Calculated properties

crystal	symmetry	case	functional	remark	result	lab value
Cu2CaSiS4	#121	-	DFT (PBEsol)	-	theoretical energy band gap 1.75 eV	-
chalcopyrite AgInS2	I-42d	+3% shear strain between [100] and [001]	B3LYP	-	theoretical energy band gap 1.69 eV	unstrained AgInS2 (chalcopyrite, I-42d): band gap = 1.9 eV (298 K, low-temperature form)
Ba6MgZnSe8	#155	-	HSE06 hybrid DFT	without LO-TO splitting	top zone-centre optical mode 369 cm⁻¹	-
Co4N	Pm-3m	+1% uniaxial strain along [111]	r2SCAN meta-GGA	-	magnetization M 1.35 μB per atom	-